(0001)-oriented β-Si$_{3}$N$_{4}$ capped with Cl and NH at respective areal densities of 6.0 and 6.0 per nm², etch step (*N)2(*NH)SiCl + HF(g) + NH3(g) → (*N)2(*NH)SiF + HCl(g) + NH3(g) (HF replacing Cl, with NH3 as the proton's relay), 1.50 nm² surface cell
functional: HSE06-D3(BJ)//r2SCAN+rVV10
remark: one edge is a state of the slab's back
calculated electronic band gap of the thin slab prior to the step, with surface states included: 4.97 eV
pre-reaction highest occupied energy level of the slab with respect to vacuum: -7.06 eV
position of the slab's lowest empty level prior to reaction, with the vacuum level set to zero: -2.09 eV
calculated band gap E$_{g}$ of the thin slab after reaction (surface states included, any gas-phase product removed): 4.97 eV
slab HOMO energy vs. vacuum after reaction, with any gas-phase product removed: -7.06 eV
E$_{LUMO}$ of the reacted slab (E$_{vac}$ = 0, any gas product removed): -2.09 eV

slab of Si(111) whose top-layer atoms are each capped with one H, etch step (*Si)3SiBr + HF(g) → (*Si)2SiBrF + *SiH (HF breaking the Si-Si back bond), 1.15 nm² surface cell
functional: HSE06-D3(BJ)//r2SCAN+rVV10
remark: its k-points omit Γ, so the gap may be too wide; other bonds change too
calculated thin-slab band gap including surface states with the products adsorbed: 1.91 eV

amorphous SiO$_{2}$ with a surface F coverage of 4.1 nm⁻², etch step (*O)SiF3 + HF(g) → *OH + SiF4(g) (HF breaking the last Si-O back bond; once the site has reacted with 1 HF), at the silicon atom originally bound to fluorine at 1.56, 1.57 and 1.57 Å and to oxygen at 1.61 Å, with the 1.61 Å bond being cleaved, 1.45 nm² slab model
functional: HSE06-D3(BJ)//r2SCAN+rVV10
remark: one edge is a state of the slab's back; one patch of a glass that a learned potential made; one site of one small amorphous model; the surface is metastable, as it has a lower form
calculated electronic band gap of the thin slab prior to the step, with surface states included: 7.62 eV
pre-reaction highest occupied energy level of the slab with respect to vacuum: -9.85 eV
position of the slab's lowest empty level prior to reaction, with the vacuum level set to zero: -2.23 eV
calculated gap between the highest occupied and lowest unoccupied levels of the thin slab at the TS, including surface states: 7.61 eV
calculated band gap E$_{g}$ of the thin slab after reaction (surface states included, any gas-phase product removed): 7.56 eV
slab HOMO energy vs. vacuum after reaction, with any gas-phase product removed: -9.89 eV